Ti<sub>5</sub>Zn<sub>2</sub>Al (114) (I4/mmm) / r2SCAN / work function: 4.38 eV
Zr<sub>5</sub>CuSn<sub>3</sub> (P6<sub>3</sub>/mcm) / r2SCAN / volume: 21.1 A^3/atom
MgGeTeO6 (P-31c) / HSE06 / calculated direct gap E<sub>g</sub>^dir: 4.83 eV
ZnMo2O7 (P21) / an optimally tuned hybrid with spin-orbit coupling / calculated E<sub>gap</sub>: 5.88 eV
Bi4As2Se3 (P-3m1), Br on Se's site / a hydrogen-like model (on r2SCAN+rVV10's band mass) (remark: a hydrogen-like estimate) / donor ionisation energy E<sub>C</sub> − E<sub>D</sub> calculated with HSE06: 0.00 eV / deepest defect transition level measured from the nearer of the VBM and CBM (HSE06): 0.00 eV
Fe6CoGe (R-3m), (01-15) surface / r2SCAN / surface energy σ: 2.27 J/m^2
CaAuGe (Pnma) / r2SCAN, for its lowest face / surface energy: 0.77 J/m^2 / work function Φ: 2.95 eV
Pr<sub>2</sub>C<sub>2</sub>S (C2/m) / r2SCAN+rVV10 / volume: 19.5 A^3/atom
VMn<sub>2</sub>B<sub>4</sub> (Immm) / r2SCAN / formation energy E<sub>f</sub> of the most favorable swap defect between two different elements: 1.48 eV
Co20Ga3B6 (Fm-3m) / r2SCAN / density ρ: 8.54 g/cm³ / ΔE vs. competing phases: 36 meV/atom / E<sub>coh</sub> per atom: 4.96 eV/atom / density of states at the Fermi energy: 0.97 per eV per atom
Ga<sub>7</sub>Al<sub>24</sub>RuN<sub>32</sub> (110) (Cm) / r2SCAN / surface energy σ: 2.20 J/m^2
La<sub>5</sub>GeTe<sub>4</sub> (I4/m) / r2SCAN+rVV10 / G: 31 GPa / Young's modulus: 79 GPa
Dy1 In1 Pt2 (P63/mmc, no. 194) / r2SCAN / G: 41 GPa / Young's modulus: 113 GPa
Cd<sub>12</sub>Zn<sub>3</sub>GeS<sub>16</sub> (I-43m) / r2SCANh / calculated fundamental gap including spin–orbit effects: 1.68 eV / density ρ: 4.56 g/cm³ / ΔE vs. competing phases: 47 meV/atom
CaB2C6 (Amm2) / the study of doping limits (r2SCAN+rVV10, against HSE06's band edges) / p-type dopability limit above the valence band edge: 0.50 eV / n-type doping limit below the CBM: -0.56 eV
Dy<sub>4</sub>HgSe<sub>2</sub> (Cmcm) / r2SCAN+rVV10 / enthalpy of formation: -1.38 eV/atom